{"formula": "orthorhombic CaLaPdZn2", "sg": "Imm2", "xc": "HSE", "Debye temperature derived from elastic moduli [K]": 210.8}
{"formula": "rhombohedral In2GaAl2Sb5", "sg": "R3m", "xc": "GGA-PBEsol", "formation energy [eV atom⁻¹]": -0.08}
{"formula": "Cu2NiSiSe4", "sg": "Fmm2", "xc": "r²SCAN", "calculated bandgap [eV]": 0.00}
{"formula": "Ag2CdGeSeSTe2", "sg": "Cm", "xc": "GGA-PBEsol", "lowest Γ-point phonon frequency excluding acoustic modes (imaginary reported as negative) [cm⁻¹]": 22.04}
{"formula": "hexagonal Zr3CN2", "sg": "P-62m", "xc": "r²SCAN", "formation energy [eV atom⁻¹]": -1.15}
{"formula": "tetragonal Rb4GaI5", "sg": "I4", "xc": "MACE-MPA-0 (machine-learned potential)", "formation energy [eV atom⁻¹]": -1.40}
{"formula": "trigonal Mg2CdZn3O6", "sg": "P3m1", "xc": "MACE-MPA-0 (machine-learned potential)", "compression modulus [GPa]": 157}
{"formula": "CoPt3", "sg": "Pm-3m", "case": "+3% biaxial strain in the (001) plane, other dimensions held", "measured": "unstrained CoPt3 (Cu3Au type, Pm-3m): ordered moment 1.64 μB (for Co, atomically ordered)", "xc": "r²SCAN", "density of states N(E) averaged over approximately EF ± 0.2 eV [states/eV per atom]": 0.819, "mean carrier speed at the Fermi energy [10⁵ m/s]": 3.998, "spin polarisation of the electronic states near the Fermi level [%]": -11.45, "maximum local spin moment [μB]": 2.340, "elastic strain energy [meV/atom]": 39.14, "direction-averaged in-plane stress σip (positive for tension) [GPa]": 13.26}